Calculated properties

AM05 run on L12 PtNi3 (Pm-3m) finished: DOS near EF (about ±0.2 eV) = 1.705 states/eV per atom, avg. Fermi velocity vF = 2.489 10⁵ m/s, spin polarization near the Fermi level = -62.42 %, highest spin magnetic moment among all atomic sites = 0.652 μB
vdW-DF2 run on Mg5CdTe3Se3 (Pmm2, #25) finished: formation energy per atom = -0.92 eV/atom
MS-B86bl run on Pb3GeSe4 (P4/mmm, #123) finished: formation energy per atom = -0.35 eV/atom
SevenNet-l3i5 (machine-learned potential) run on CaMn2As2 (P-3m1, #164), +1% biaxial strain in the (0001) plane (remark: not the ground state) finished: lowest zone-center optical phonon frequency (negative if imaginary) = 91.20 1/cm
DFT-r2SCAN run on Zn4S3Se (P-4m2), at 4 GPa finished: lowest zone-center optical phonon frequency (negative if imaginary) = 65.35 1/cm, relative permittivity εr (electronic contribution, averaged over directions) = 5.671, n_avg (long-wavelength limit, mean over directions) = 2.381, ne − no = -0.003
DFT-PBEsol run on RbK2Nb3O9 (P3m1) finished: εs = 38.0
DFT-r2SCAN run on beta-BaHfP2O8, -1.5% biaxial strain in the (0001) plane finished: computed smallest direct gap = 5.252 eV
DFT-HSE06 run on LuAP (P21/m, #11) finished: volume per atom = 13.0 A^3/atom
DFT-r2SCAN run on LaCo2SnSi (I4mm), on the lattice of LaCo2SiGe finished: lowest zone-center optical phonon frequency (negative if imaginary) = 147.9 1/cm
DFT-HSE06 run on Ga2Sb (P63/mmc, #194), +1.2% uniaxial strain along [0001] (remark: without LO-TO splitting) finished: highest Γ-point phonon frequency = 132 1/cm
revM06 run on InGa2AlP4 (P-4m2), -0.5% biaxial strain in the (001) plane finished: computed band-gap energy = 3.38 eV
PBEsol+SOC run on VRuIrGa (F-43m, #216) finished: computed band-gap energy = 0.00 eV
DFT-HSE06 run on YRu2Cu2C (P4/mmm, #123) finished: DOS near EF (about ±0.2 eV) = 0.427 states/eV per atom, arithmetic mean of the Voigt and Reuss shear moduli = 59.61 GPa, VRH Young's modulus = 161.2 GPa, elastic tensor component C11 = 380.2 GPa, elastic tensor component C12 = 88.72 GPa, elastic tensor component C13 = 121.3 GPa
DFT-PBEsol run on CaMgAl (P4/nmm, #129), at 2 GPa (remark: doubtful) finished: DOS near EF (about ±0.2 eV) = 0.403 states/eV per atom
mBJ run on LaGe2NbO8 (I-4m2, #119) (remark: doubtful) finished: hole effective mass (harmonic mean over directions) = 0.953 mₑ
PET-OMAD-S (machine-learned potential) run on Sr2Al2Si2P5N (P1, #1) finished: arithmetic mean of the Voigt and Reuss shear moduli = 32.79 GPa, VRH Young's modulus = 86.09 GPa, maximum phonon frequency at Γ (simulation cell) = 760.9 1/cm, ν (Hill average) = 0.313, polycrystalline longitudinal sound velocity = 6.270 km s⁻¹, transverse wave speed cT in a polycrystalline solid = 3.273 km s⁻¹
DFT-HSE06 run on inverse perovskite La3InO, at 1.5 GPa (remark: without LO-TO splitting) finished: highest Γ-point phonon frequency = 353 1/cm
DFT-r2SCAN run on MgBi4O8 (P-1, #2) finished: hole effective mass (harmonic mean over directions) = 1.254 mₑ
DFT-r2SCAN run on Ag2InGaSeTe3 (P1, #1), at 6 GPa finished: lattice constant a = 6.033 angstrom, b-axis lattice constant = 6.317 angstrom, unit cell dimension c = 7.023 angstrom, density = 6.670 g/cm³, average nearest-neighbor distance = 2.530 angstrom
DFT-HSE06 run on Sc3Ti3In2 (Amm2, #38) finished: computed band-gap energy = 0.00 eV
PET-OMat-S (machine-learned potential) run on InGa5N4As2 (P1, #1) finished: volume per atom = 15.8 A^3/atom
DFT-r2SCAN run on Sc3LiIn3Si2 (P-62m, #189) finished: e-ph resistivity at 300 K (I ∥ ab) = 37.09 micro-ohm cm, phonon resistivity ρph parallel to c at T = 300 K = 37.25 micro-ohm cm, electron-phonon coupling parameter = 0.369, electron MFP at 300 K = 6.049 nm
DFT-HSE06 run on strontium trisulfide (P-421m, #113) finished: computed band-gap energy = 2.64 eV
DFT-PBEsol run on Ga4P2AsSb (I-4, #82) finished: computed band-gap energy = 0.68 eV
DFT-PBEsol run on VNi (P21/m, #11) finished: lowest zone-center optical phonon frequency (negative if imaginary) = 130.3 1/cm
DFT-r2SCAN run on Cd4MgSe4Te (Imm2, #44) finished: lowest zone-center optical phonon frequency (negative if imaginary) = 32.68 1/cm
DFT-PBEsol run on MgHfAg2 (Fm-3m, #225) (remark: without LO-TO splitting) finished: highest Γ-point phonon frequency = 242 1/cm
DFT-PBEsol run on Cs4Na2Li2Te3Se (Fmm2) finished: polycrystalline longitudinal sound velocity = 2.628 km s⁻¹, transverse wave speed cT in a polycrystalline solid = 1.434 km s⁻¹, Debye characteristic temperature from elastic data = 145.3 K
DFT-HSE06 run on Ti2IrRh3Sn2 (C222, #21) finished: formation energy per atom = -0.94 eV/atom
vdW-DF-C09 run on FeNiP (P-62m, #189) finished: DOS near EF (about ±0.2 eV) = 0.708 states/eV per atom, spin polarization near the Fermi level = -65.63 %, highest spin magnetic moment among all atomic sites = 1.444 μB
DFT-PBEsol run on CdMg3O4 (R-3m, #166) finished: elastic tensor component C33 = 311.6 GPa, elastic tensor component C44 = 78.44 GPa, ν (Hill average) = 0.252, polycrystalline longitudinal sound velocity = 7.352 km s⁻¹, transverse wave speed cT in a polycrystalline solid = 4.235 km s⁻¹, Debye characteristic temperature from elastic data = 644.5 K
DFT-r2SCAN run on ZrSiC2 (P63mc) finished: effective mass of electrons = 0.25 mₑ